DFT results

HCl-adsorbed bixbyite In2O3(111) (6.8 HCl/nm², initially bare), simulation cell with a 1.78 nm² cross-section parallel to the surface | HSE06//r²SCAN+rVV10 (remark: a rebuilt layer, which a real surface needn't reach) | shift of the vacuum level from the unmodified surface, relative to the potential deep in the slab 1.72 eV
fluorinated anatase TiO2(101), with 5.2 terminal F and 5.2 bridging F per nm², after replacing 0.9 O per nm² by 2 F each, 1.16 nm² cell | rev-vdW-DF2//r²SCAN+rVV10 (remark: a rebuilt layer, which a real surface needn't reach) | shift of the vacuum level from the unmodified surface, relative to the potential deep in the slab -0.25 eV
Si(100) 2×1 with both atoms of every dimer bearing one Br, and F in place of 1.7 Br per nm², simulation cell with a 1.18 nm² cross-section parallel to the surface | RPBE//r²SCAN+rVV10 (remark: r2SCAN+rVV10 missed its lab check on level shifts) | shift of the vacuum level from the unmodified surface, relative to the potential deep in the slab 0.15 eV
(1-102) surface of α-Al2O3 with 4.1 HBr per nm² adsorbed on the clean surface, simulation cell with a 1.22 nm² cross-section parallel to the surface | r²SCAN+rVV10 | shift of the vacuum level from the unmodified surface, relative to the potential deep in the slab 1.88 eV
GaN(10-10), with one NH2 on each top Ga and one H on each top N, after replacing 4.1 NH2 per nm² by Cl, 0.99 nm² cell | r²SCAN+rVV10 | shift of the vacuum level from the unmodified surface, relative to the potential deep in the slab 0.79 eV
SrO-terminated tetragonal SrTiO3(001), initially clean, with 14.9 HF nm⁻² adsorbed, simulation cell with a 1.21 nm² cross-section parallel to the surface | RPBE//r²SCAN+rVV10 (remark: a rebuilt layer, which a real surface needn't reach) | shift of the vacuum level from the unmodified surface, relative to the potential deep in the slab 3.00 eV
Ge(110), with one H on each top Ge atom, after adsorbing 4.4 O per nm², 1.36 nm² cell | rev-vdW-DF2//r²SCAN+rVV10 (remark: r2SCAN+rVV10 missed its lab check on level shifts) | shift of the vacuum level from the unmodified surface, relative to the potential deep in the slab 0.79 eV
amorphous Si2N2O with 1.7 NH2, 3.4 OH and 3.4 NH per nm², after adsorbing 3.4 HF per nm², 1.18 nm² cell | RPBE//r²SCAN+rVV10 (remark: a rebuilt layer, which a real surface needn't reach; one patch of a glass that a learned potential made; the starting surface has a lower form) | shift of the vacuum level from the unmodified surface, relative to the potential deep in the slab -0.20 eV
clean In0.5Ga0.5As(110) surface after uptake of 12.3 Cl atoms/nm², simulation cell with a 1.46 nm² cross-section parallel to the surface | rev-vdW-DF2//r²SCAN+rVV10 (remark: a rebuilt layer, which a real surface needn't reach; r2SCAN+rVV10 missed its lab check on level shifts; the alloy is an ordered stand-in) | shift of the vacuum level from the unmodified surface, relative to the potential deep in the slab 1.58 eV
β-Si3N4(10-10) with 4.5 NH2 and 4.5 NH per nm², after F-for-NH2 exchange at 1.5 per nm², simulation cell with a 1.32 nm² cross-section parallel to the surface | rev-vdW-DF2//r²SCAN+rVV10 | shift of the vacuum level from the unmodified surface, relative to the potential deep in the slab 0.38 eV
initially bare diamond(100), with symmetric dimers (2×1), after adsorbing 4.0 Cl per nm², 1.01 nm² cell | RPBE//r²SCAN+rVV10 (remark: r2SCAN+rVV10 missed its lab check on level shifts; r2SCAN+rVV10's magnetism here may be an artefact) | shift of the vacuum level from the unmodified surface, relative to the potential deep in the slab 0.08 eV
(11-20) face of 4H-SiC, initially bare, after uptake of 1.9 H per square nanometre, simulation cell with a 1.07 nm² cross-section parallel to the surface | rev-vdW-DF2//r²SCAN+rVV10 (remark: r2SCAN+rVV10 missed its lab check on level shifts) | shift of the vacuum level from the unmodified surface, relative to the potential deep in the slab -0.16 eV
initially bare InP(110), after adsorbing 12.2 O per nm², 1.47 nm² cell | r²SCAN+rVV10 (remark: a rebuilt layer, which a real surface needn't reach; this method missed its lab check on level shifts) | shift of the vacuum level from the unmodified surface, relative to the potential deep in the slab 0.36 eV
initially bare amorphous InGaZnO4, after adsorbing 6.0 HCl per nm², 1.16 nm² cell | rev-vdW-DF2//r²SCAN+rVV10 (remark: a rebuilt layer, which a real surface needn't reach; one patch of a glass that a learned potential made) | shift of the vacuum level from the unmodified surface, relative to the potential deep in the slab 0.34 eV
HF-covered rutile SnO2(110) (3.1 HF/nm², initially bare), simulation cell with a 1.29 nm² cross-section parallel to the surface | r²SCAN+rVV10 (remark: sensitive to the slab's thickness) | shift of the vacuum level from the unmodified surface, relative to the potential deep in the slab 0.15 eV
pristine rutile GeO2(110) after substitution of 2 Cl for each of 3.7 O/nm², simulation cell with a 1.07 nm² cross-section parallel to the surface | r²SCAN+rVV10 (remark: sensitive to the slab's thickness) | shift of the vacuum level from the unmodified surface, relative to the potential deep in the slab 0.00 eV